First-principles data

Calculations on Y6Ni2Zn (Immm) with r2SCAN meta-GGA yield an electrons per atom (filled shells, Y 4d) of 2.2, a band centre from the Fermi level (filled shells, Y 4d) of -1.41 eV, an electrons per atom (filled shells, Ni 3d) of 8.9, a band centre from the Fermi level (filled shells, Ni 3d) of -2.07 eV, an electrons per atom (filled shells, Zn 3d) of 9.9 and a band centre from the Fermi level (filled shells, Zn 3d) of -6.94 eV.